A C atom (in CH3; bonded to 3 H, and to 3 Ru of the surface) of reacted AlHMe2 (split into CH4Al (on Ru) and CH3 (on Ru)) on clean Ru(0001) (coverage 0.99 per nm²) was studied in RPBE ΔSCF on r²SCAN+rVV10 geometries (remark: not checked against measurements; other products may be lower), where its core-level C 1s binding-energy shift (relative to C bonded to 3 H and Al in gaseous AlHMe2, after adding the adsorbate-free surface's work function) equals -0.62 eV. A C atom (bonded to 1 C at 1.47 Å and 3 Si at 1.79 to 1.82 Å; bonded to the added C; 7.3 Å into the 4H-SiC from the interface) at interstitial C (charge -2; 6.5 Å into the 4H-SiC from the interface) in a stack of SiO2 on 4H-SiC(11-20) was studied in r²SCAN ΔSCF on HSE06 geometries (remark: atoms' shifts narrowly missed their lab check; one small model of the interface), where its C 1s XPS chemical shift from the mean binding energy in the defect-free 4H-SiC interior equals -1.74 eV. A C atom (in C3H6O2; bonded to 2 O and C, and to Si of the surface) of reacted EtCOOH (inserted into a surface Si-Si bond) on Si(100)-(2×1), with one H on each dimer atom (coverage 0.85 per nm²) was studied in PBEsol ΔSCF on r²SCAN+rVV10 geometries (remark: not checked against measurements; other products may be lower), where its core-level C 1s binding-energy shift (relative to C bonded to 2 O and C in gaseous EtCOOH) equals -3.02 eV. Within r²SCAN ΔSCF on r²SCAN+rVV10 geometries, a C atom (bonded to 3 H and C; one of 3 alike) of intact adsorbed AlEt3 on (0001)-oriented crystalline SiO2 (α-quartz) with 9.7 geminal surface hydroxyls per nm² (coverage 0.70 per nm²) (remark: not checked against measurements) is found to have a C 1s XPS chemical shift vs. C bonded to 3 H and one C in gaseous triethylaluminium of -0.88 eV, an initial-state part of the C 1s shift (relative to C bonded to 3 H and C in gaseous AlEt3) of -0.10 eV and a final-state (screening) part of the C 1s shift (relative to C bonded to 3 H and C in gaseous AlEt3) of -0.78 eV. A C atom (bonded to 3 H and C; one of 2 alike) of intact adsorbed AlMe2(OiPr) on hydroxylated α-Al2O3(0001), with 15.3 bridging OH per nm² (coverage 0.73 per nm²) was studied in r²SCAN ΔSCF on r²SCAN+rVV10 geometries (remark: not checked against measurements), where its C 1s XPS chemical shift vs. C bonded to 3 H and one C in gaseous Me2Al(OiPr) equals -1.36 eV, its initial-state part of the C 1s shift (relative to C bonded to 3 H and C in gaseous AlMe2(OiPr)) equals -0.60 eV and its final-state (screening) part of the C 1s shift (relative to C bonded to 3 H and C in gaseous AlMe2(OiPr)) equals -0.76 eV. Within PBEsol ΔSCF on r²SCAN+rVV10 geometries, a C atom (bonded to H, C and N; 2.6 Å above the adsorbate-free surface's top heavy atom) of intact adsorbed imidazole on hydroxylated monoclinic HfO2(-111), with 2.3 terminal OH and 2.3 bridging OH per nm² (coverage 0.76 per nm²) (remark: not checked against measurements) is found to have a core-level C 1s binding-energy shift (relative to C bonded to H, C and N in gaseous imidazole, 1.37 and 1.37 Å from its heavy neighbours) of 0.31 eV. A C atom (bonded to O and Co; one of 2 alike) of intact adsorbed dicobalt hexacarbonyl tert-butylacetylene on clean Rh(111) (coverage 1.01 per nm²) was studied in RPBE ΔSCF on r²SCAN+rVV10 geometries (remark: not checked against measurements; at best metastable, as a reacted form is lower), where its core-level C 1s binding-energy shift (relative to C bonded to O and Co in gaseous CCTBA, after adding the adsorbate-free surface's work function) equals -1.99 eV. Within r²SCAN ΔSCF on r²SCAN+rVV10 geometries, a C atom (in C5MoO5; bonded to O and Mo; one of 3 alike) of reacted Mo(CO)6 (split into C5MoO5 (on W) and CO (on W)) on clean W(110) (coverage 0.88 per nm²) (remark: not checked against measurements; other products may be lower) is found to have a C 1s core-level shift (work function of the adsorbate-free surface added) with respect to C bound to O and Mo in gaseous molybdenum hexacarbonyl of -2.61 eV, an initial-state part of the C 1s shift (relative to C bonded to O and Mo in gaseous hexacarbonylmolybdenum, after adding the adsorbate-free surface's work function) of -0.02 eV and a final-state (screening) part of the C 1s shift (relative to C bonded to O and Mo in gaseous hexacarbonylmolybdenum, after adding the adsorbate-free surface's work function) of -2.59 eV. A C atom (bonded to 3 H and C) of intact adsorbed acetic acid on bare a-InGaZnO4 (coverage 0.86 per nm²) was studied in PBEsol ΔSCF on r²SCAN+rVV10 geometries (remark: not checked against measurements; one small patch, and a learned potential made the glass; at best metastable, as a reacted form is lower), where its C 1s XPS chemical shift referenced to the C atom bonded to C and 3 H in the free AcOH molecule equals -0.57 eV. Within r²SCAN ΔSCF on r²SCAN+rVV10 geometries, a C atom (in C2H6N; bonded to 3 H and N; one of 2 alike) of reacted Sn(NMe2)4 (split into C6H18N3Sn (on Ge) and C2H6N (on Si)) on (2×1)-reconstructed Si0.5Ge0.5(100) with each dimer atom capped by a single H (coverage 0.82 per nm²) (remark: not checked against measurements; one random arrangement of the alloy; other products may be lower) is found to have a C 1s core-electron binding energy shift (ΔCEBE) relative to C attached to 3 H and one N in gaseous Sn(N(CH3)2)4 of -1.17 eV, an initial-state term of the carbon 1s core-level shift (CLS), taking carbon bonded to 3 H and N in an isolated Sn[N(CH₃)₂]₄ molecule as zero of 0.42 eV and a final-state (screening) part of the C 1s shift (relative to C bonded to 3 H and N in gaseous Sn(NMe2)4) of -1.59 eV. Within r²SCAN ΔSCF on r²SCAN+rVV10 geometries, a C atom (in a molecule with no bond to the surface; bonded to 3 H and C) of intact adsorbed acetic acid on (0001)-oriented β-Si3N4 with surface concentrations of 6.0 × 10¹⁴ NH2/cm² and 6.0 × 10¹⁴ NH/cm² (coverage 0.67 per nm²) (remark: not checked against measurements) is found to have a C 1s XPS chemical shift referenced to the C atom bonded to C and 3 H in the free AcOH molecule of -1.90 eV, a C 1s chemical shift in the initial-state approximation, referenced to carbon bonded to 3 H and one C in the free AcOH molecule of -0.95 eV and a final-state contribution to the C 1s core-level shift relative to C bonded to 3 H and C in gas-phase AcOH of -0.95 eV. A C atom (in C3H9Si; bonded to 3 H and Si; C-Si 1.91 Å) of the adsorbed product of the step SiMe3(NMe2) → SiMe3* + NMe2* on bare, unpassivated (10-10) GaN (coverage 1.01 per nm²) was studied in PBEsol ΔSCF on r²SCAN+rVV10 geometries (remark: not checked against measurements; the product may have lower forms), where its binding-energy offset of the C 1s XPS peak from that of C bonded to 3 H and one Si in gas-phase N-(trimethylsilyl)dimethylamine equals -0.41 eV. Within r²SCAN ΔSCF on r²SCAN+rVV10 geometries, a C atom (in C2H5S; bonded to 2 H, C and S) of reacted EtSH (split into C2H5S (on Ga) and H (on O)) on β-Ga2O3 (010) surface without adsorbates (coverage 0.73 per nm²) (remark: not checked against measurements; the surface is metastable, as it has a lower form; other products may be lower) is found to have a core-level C 1s binding-energy shift (relative to C bonded to 2 H, C and S in gaseous EtSH) of -0.57 eV, an initial-state part of the C 1s shift (relative to C bonded to 2 H, C and S in gaseous EtSH) of 0.83 eV and a final-state (screening) part of the C 1s shift (relative to C bonded to 2 H, C and S in gaseous EtSH) of -1.40 eV. Within r²SCAN ΔSCF on r²SCAN+rVV10 geometries, a C atom (in C3H7Si; bonded to 2 H and 2 C) of reacted Si(nPr)Cl3 (split into C3H7Si (on Mo) and 3 × Cl (on Mo)) on clean Mo(110) (coverage 0.89 per nm²) (remark: not checked against measurements; other products may be lower; a charge-transfer final state, so the main line may lie higher) is found to have a core-level C 1s binding-energy shift (relative to C bonded to 2 H and 2 C in gaseous Si(nPr)Cl3, after adding the adsorbate-free surface's work function) of -1.69 eV and a final-state (screening) part of the C 1s shift (relative to C bonded to 2 H and 2 C in gaseous Si(nPr)Cl3, after adding the adsorbate-free surface's work function) of -1.68 eV. A C atom (bonded to 3 H and C) of intact adsorbed acetic acid on clean C54-TiSi2(001) slab (coverage 0.64 per nm²) was studied in RPBE ΔSCF on r²SCAN+rVV10 geometries (remark: not checked against measurements; the thin slab distorts; the surface is metastable, as it has a lower form), where its vacuum-referenced C 1s binding-energy shift (work function of the adsorbate-free surface added) vs. gas-phase AcOH (C bonded to 3 H and C) equals -2.33 eV. Within PBEsol ΔSCF on r²SCAN geometries, C on the O site in MgO (charge +4, atom: C with 3 O at 1.47 Å and 4 Mg at 2.14 to 2.24 Å, part of the defect) (remark: such values missed their lab check) is found to have a C 1s BE shift referenced to the carbon-on-oxygen defect with charge -2 of 12.23 eV. A C atom (in C6H18HfN3; bonded to 3 H and N; one of 6 alike) of the adsorbed product of the step Si-H* + Hf(NMe2)4 → Si-Hf(NMe2)3* + HNMe2 on 4H-SiC(0001) with a full monolayer of hydrogen atop the surface silicon atoms (coverage 1.02 per nm²) was studied in PBEsol ΔSCF on r²SCAN+rVV10 geometries (remark: not checked against measurements; the product may have lower forms), where its ΔEB(C 1s) vs. C bonded to 3 H and 1 N in Hf(NMe2)4(g) equals -0.04 eV. Within RPBE ΔSCF on r²SCAN+rVV10 geometries, a C atom (bonded to 2 H and 2 C) of intact adsorbed EtCOOH on bare, unpassivated (110) RuAl (coverage 1.00 per nm²) (remark: not checked against measurements) is found to have a core-level C 1s binding-energy shift (relative to C bonded to 2 H and 2 C in gaseous EtCOOH, after adding the adsorbate-free surface's work function) of -1.65 eV. A C atom (in C6H18HfN3; bonded to 3 H and N; one of 6 alike) of the adsorbed product of the step O-H* + Hf(NMe2)4 → O-Hf(NMe2)3* + HNMe2 on (111) surface of TiN with a full oxygen overlayer where the next nitrogen layer would lie and hydrogen on every third oxygen atom (coverage 1.08 per nm²) was studied in r²SCAN ΔSCF on r²SCAN+rVV10 geometries (remark: not checked against measurements; an idealized termination; the product may have lower forms; the hole is probably overscreened in this small cell), where its C 1s core-level shift relative to C bonded to 3 H and N in gas-phase Hf(NMe2)4 (adsorbate-free surface's work function added) equals -1.19 eV and its final-state (screening) part of the C 1s shift (relative to C bonded to 3 H and N in gaseous Hf(NMe2)4, after adding the adsorbate-free surface's work function) equals -1.26 eV.